Computed values

r²SCAN gives SnP₂N₄ (space group Cmm2) an average vibrational frequency of the tin atoms of 124 cm⁻¹, an average vibrational frequency of the phosphorus atoms of 582 cm⁻¹ and an average vibrational frequency of the nitrogen atoms of 648 cm⁻¹. r²SCAN predicts that LiSrBO₃ (space group P2₁/c) has an average vibrational frequency of the lithium atoms of 414 cm⁻¹, an average vibrational frequency of the strontium atoms of 143 cm⁻¹, an average vibrational frequency of the boron atoms of 901 cm⁻¹ and an average vibrational frequency of the oxygen atoms of 459 cm⁻¹. r²SCAN gives LiTa3O8 (space group P21/c) an average vibrational frequency of the lithium atoms of 274 cm⁻¹, an average vibrational frequency of the tantalum atoms of 177 cm⁻¹ and an average vibrational frequency of the oxygen atoms of 467 cm⁻¹. r²SCAN predicts that ZnInCrS₄ (space group Imma) has an average vibrational frequency of the zinc atoms of 139 cm⁻¹, an average vibrational frequency of the indium atoms of 126 cm⁻¹, an average vibrational frequency of the chromium atoms of 224 cm⁻¹ and an average vibrational frequency of the sulfur atoms of 263 cm⁻¹. r2SCAN+rVV10 predicts that Rb₂LuScS₄ (space group P3̄m1) has an average vibrational frequency of the rubidium atoms of 89 cm⁻¹, an average vibrational frequency of the lutetium atoms of 108 cm⁻¹, an average vibrational frequency of the scandium atoms of 197 cm⁻¹ and an average vibrational frequency of the sulfur atoms of 229 cm⁻¹. r2SCAN+rVV10 predicts that BaAuAs (space group P6₃/mmc) has a mean phonon frequency of 99 cm⁻¹, a Debye characteristic temperature from the first moment of the phonon spectrum of 189 K, a largest phonon DOS gap of 0 cm⁻¹, a ZPVE of 18.3 meV/atom and a mass-specific isochoric heat capacity at 298 K of 0.179 kJ/(kg K). r²SCAN predicts that BiRuS (space group P2₁/c) has an average vibrational frequency of the bismuth atoms of 110 cm⁻¹, an average vibrational frequency of the ruthenium atoms of 197 cm⁻¹ and an average vibrational frequency of the sulfur atoms of 308 cm⁻¹. r²SCAN gives Gd₃BiO₇ (space group Cmcm) an average vibrational frequency of the gadolinium atoms of 128 cm⁻¹, an average vibrational frequency of the bismuth atoms of 167 cm⁻¹ and an average vibrational frequency of the oxygen atoms of 389 cm⁻¹. r2SCAN+rVV10 predicts that In₃AsSe₃ (space group Cm) has an average vibrational frequency of the indium atoms of 122 cm⁻¹, an average vibrational frequency of the arsenic atoms of 178 cm⁻¹ and an average vibrational frequency of the selenium atoms of 136 cm⁻¹. r2SCAN+rVV10 gives ordered Mg₀.₅Hg₀.₅Se (space group P2₁/m) an average vibrational frequency of the magnesium atoms of 200 cm⁻¹, an average vibrational frequency of the mercury atoms of 68 cm⁻¹ and an average vibrational frequency of the selenium atoms of 138 cm⁻¹. r²SCAN gives kesterite CZTSe (space group I4̄) a mean phonon frequency of 142 cm⁻¹, a Debye characteristic temperature from the first moment of the phonon spectrum of 272 K, a largest phonon DOS gap of 14 cm⁻¹, a ZPVE of 26.3 meV/atom and a mass-specific isochoric heat capacity at 298 K of 0.304 kJ/(kg K). r²SCAN predicts that Sr2CuO2Cl (space group R-3m) has an average vibrational frequency of the strontium atoms of 132 cm⁻¹, an average vibrational frequency of the copper atoms of 170 cm⁻¹, an average vibrational frequency of the oxygen atoms of 400 cm⁻¹ and an average vibrational frequency of the chlorine atoms of 141 cm⁻¹. r²SCAN predicts that Cu(PF₆)F (space group Imma) has an average vibrational frequency of the copper atoms of 198 cm⁻¹, an average vibrational frequency of the phosphorus atoms of 613 cm⁻¹ and an average vibrational frequency of the fluorine atoms of 378 cm⁻¹. r²SCAN predicts that CdZnSeS (space group P3m1) has an average vibrational frequency of the cadmium atoms of 107 cm⁻¹, an average vibrational frequency of the zinc atoms of 129 cm⁻¹, an average vibrational frequency of the selenium atoms of 160 cm⁻¹ and an average vibrational frequency of the sulfur atoms of 238 cm⁻¹. r²SCAN predicts that Cu₂ZnO₄ (space group R3m) has a mean phonon frequency of 336 cm⁻¹, a Debye characteristic temperature from the first moment of the phonon spectrum of 644 K, a largest phonon DOS gap of 30 cm⁻¹, a ZPVE of 62.5 meV/atom and a mass-specific isochoric heat capacity at 298 K of 0.538 kJ/(kg K). r²SCAN gives Gd₃FeAlS₇ (space group P6₃) an average vibrational frequency of the gadolinium atoms of 97 cm⁻¹, an average vibrational frequency of the iron atoms of 135 cm⁻¹, an average vibrational frequency of the aluminum atoms of 341 cm⁻¹ and an average vibrational frequency of the sulfur atoms of 239 cm⁻¹. r2SCAN+U gives vanadyl selenite (space group P2₁/c) an average vibrational frequency of the vanadium atoms of 332 cm⁻¹, an average vibrational frequency of the selenium atoms of 256 cm⁻¹ and an average vibrational frequency of the oxygen atoms of 446 cm⁻¹. r²SCAN gives NiCo₄VS₈ (space group R3m) an average vibrational frequency of the nickel atoms of 211 cm⁻¹, an average vibrational frequency of the cobalt atoms of 230 cm⁻¹, an average vibrational frequency of the vanadium atoms of 281 cm⁻¹ and an average vibrational frequency of the sulfur atoms of 309 cm⁻¹. r2SCAN+U+rVV10 predicts that CoMoTeO6 (space group P21212) has an average vibrational frequency of the cobalt atoms of 185 cm⁻¹, an average vibrational frequency of the molybdenum atoms of 283 cm⁻¹, an average vibrational frequency of the tellurium atoms of 184 cm⁻¹ and an average vibrational frequency of the oxygen atoms of 434 cm⁻¹. r2SCAN+rVV10 gives HfSnO₃ (space group R3̄) an average vibrational frequency of the hafnium atoms of 158 cm⁻¹, an average vibrational frequency of the tin atoms of 135 cm⁻¹ and an average vibrational frequency of the oxygen atoms of 422 cm⁻¹. r2SCAN+rVV10 gives PrTeCl (space group P4/nmm) an average vibrational frequency of the praseodymium atoms of 104 cm⁻¹, an average vibrational frequency of the tellurium atoms of 101 cm⁻¹ and an average vibrational frequency of the chlorine atoms of 191 cm⁻¹. r²SCAN gives Ba₂RhOF₆ (space group Cc) a mean phonon frequency of 252 cm⁻¹, a Debye characteristic temperature from the first moment of the phonon spectrum of 484 K, a largest phonon DOS gap of 98 cm⁻¹, a ZPVE of 46.9 meV/atom and a mass-specific isochoric heat capacity at 298 K of 0.423 kJ/(kg K). r²SCAN gives NaInSe2 (space group R-3m) an average vibrational frequency of the sodium atoms of 139 cm⁻¹, an average vibrational frequency of the indium atoms of 108 cm⁻¹ and an average vibrational frequency of the selenium atoms of 129 cm⁻¹. r²SCAN predicts that BaCaSn (space group Pnma) has an average vibrational frequency of the barium atoms of 67 cm⁻¹, an average vibrational frequency of the calcium atoms of 149 cm⁻¹ and an average vibrational frequency of the tin atoms of 87 cm⁻¹. r2SCAN+U predicts that CrP4O12 (space group P-1) has an average vibrational frequency of the chromium atoms of 331 cm⁻¹, an average vibrational frequency of the phosphorus atoms of 616 cm⁻¹ and an average vibrational frequency of the oxygen atoms of 530 cm⁻¹. r2SCAN+rVV10 predicts that SrCa₈As₆ (space group R3̄) has an average vibrational frequency of the strontium atoms of 106 cm⁻¹, an average vibrational frequency of the calcium atoms of 170 cm⁻¹ and an average vibrational frequency of the arsenic atoms of 131 cm⁻¹. r2SCAN+rVV10 gives Nd₄S₃Br₆ (space group C2/c) an average vibrational frequency of the neodymium atoms of 109 cm⁻¹, an average vibrational frequency of the sulfur atoms of 240 cm⁻¹ and an average vibrational frequency of the bromine atoms of 103 cm⁻¹. r2SCAN+rVV10 predicts that Sr₂ZnBiSb (space group Cmc2₁) has an average vibrational frequency of the strontium atoms of 106 cm⁻¹, an average vibrational frequency of the zinc atoms of 112 cm⁻¹, an average vibrational frequency of the bismuth atoms of 73 cm⁻¹ and an average vibrational frequency of the antimony atoms of 106 cm⁻¹. r²SCAN predicts that Na₃NpO₄ (space group Fmmm) has an average vibrational frequency of the sodium atoms of 207 cm⁻¹, an average vibrational frequency of the neptunium atoms of 147 cm⁻¹ and an average vibrational frequency of the oxygen atoms of 364 cm⁻¹. r2SCAN+U predicts that Ag2MgMnO4 (space group P2/m) has an average vibrational frequency of the silver atoms of 126 cm⁻¹, an average vibrational frequency of the magnesium atoms of 351 cm⁻¹, an average vibrational frequency of the manganese atoms of 330 cm⁻¹ and an average vibrational frequency of the oxygen atoms of 468 cm⁻¹. r²SCAN gives Y3Sc2Al3O12 (space group Ia-3d) an average vibrational frequency of the yttrium atoms of 182 cm⁻¹, an average vibrational frequency of the scandium atoms of 306 cm⁻¹, an average vibrational frequency of the aluminum atoms of 473 cm⁻¹ and an average vibrational frequency of the oxygen atoms of 459 cm⁻¹. r²SCAN predicts that Ba₂Fe₂OSe₂F₂ (space group I4/mmm) has an average vibrational frequency of the barium atoms of 104 cm⁻¹, an average vibrational frequency of the iron atoms of 143 cm⁻¹, an average vibrational frequency of the oxygen atoms of 307 cm⁻¹, an average vibrational frequency of the selenium atoms of 133 cm⁻¹ and an average vibrational frequency of the fluorine atoms of 237 cm⁻¹.